Within HSE06, a substitutional Tc impurity at the Sn site in rutile SnO2 (charge +1, spin 1, about C2h symmetry, nucleus: Sn with 6 O at 2.06 to 2.10 Å, 3.73 Å from the atom with the most spin, mean of 2 alike) (remark: the isotropic part lacks core polarization) is found to have an A(¹¹⁹Sn) principal value (smallest in magnitude) of -29.9 MHz, a principal ¹¹⁹Sn hyperfine coupling constant of intermediate magnitude of -30.0 MHz and an A(¹¹⁹Sn) principal value (largest in magnitude) of -35.3 MHz.

the aqueous conversion of [Co(C6H15NO3)(H2O)2]²⁺ (distorted octahedral, quartet, ligand bound by 3 alcohol OH and 1 amine N, protonated at coordinated alcohol O ×3) to [Co(C6H15NO3)(H2O)5]²⁺ (octahedral, quartet, ligand bound by 1 alcohol O, protonated at alcohol O ×2 and amine N) (balanced by liquid water; ligand, in any protonation state: triethanolamine) was studied in r2SCAN-D4/SMD//B3LYP-D4 with no outer waters (remark: not checked against measurements), where its standard Gibbs free energy change at 25 °C equals 26.6 kJ/mol.